Computed values

Compound & Symmetry & System & experiment & Theory & Remark & Result \\
\hline
Mo$_4$Co$_3$NiGe$_4$ & Pm & - & - & r2SCAN meta-GGA & - & volume 13 Å³ per atom \\
Sr$_4$NbSb$_3$O$_{14}$ & Cm & - & - & DFT (PBEsol) & - & electron effective mass 0.44 electron masses \\
germanium diarsenide & C2/m & - & - & DFT (PBEsol) & - & volume 19 Å³ per atom \\
Sr$_2$Zn$_3$O$_5$ (010) surface & Immm & 8.4 Å film & - & HSE06 hybrid DFT & - & electron affinity 2.3 eV \\
Al & P31m & - & - & DFT (PBEsol) & - & lattice constant a 7.769 Å; lattice constant c 2.851 Å \\
RbCuCl3 & I4/mcm & (100) surface, 10.5 Å film & - & BEEF-vdW & doubtful: the k-mesh, or the interpolation on it, may be too coarse & density of states within about 0.2 eV of the Fermi level 0.105 states/eV per atom \\
Cd4FeOSe4 & I-4 & (100) surface, 9.1 Å film & - & r²SCAN+rVV10 & - & work function 5.1 eV \\
SnSiTe$_3$ & P$\bar{1}$ & Sb$_{\mathrm{Te}}$ (site 2 of 3), 1 in 18 & - & HSE06 hybrid DFT & - & computed gap between filled and empty levels 0.000 eV \\
Ti$_3$WIr$_2$ & - & film with its surfaces parallel to the (110) planes, about 9 Å thick ({110} on the underlying cubic axes) & - & rev-vdW-DF2 & - & work function 4.6 eV \\
AlGa$_3$Mn$_3$O$_{12}$Y & R-3, rhombohedral & - & - & DFT (PBEsol) & not the ground state; doubtful & electron effective mass 1.49 electron masses \\
orthorhombic-I hafnium oxide (010) surface & - & 10.0 Å film & HfO2 (phase not stated): electron affinity = 2.7 eV & r2SCAN meta-GGA & - & electron affinity 3.1 eV \\
WTiO$_4$ & Pmc2$_1$ & - & - & OFR2 & doubtful: it includes the strain energy of another functional's geometry & formation energy -2.3 eV per atom \\